A (001) slab of orthorhombic La2NiPd intermetallic (Amm2, no. 38) was studied in DFT (PBE), where its adsorption energy of N by PBE equals -1.36 eV.